compound; space group; functional; density [g/cm³]; states at Fermi level [per eV per atom]
Ra₅Pb₂Te₄; R3̄m; optB86b-vdW; 6.97; 0.049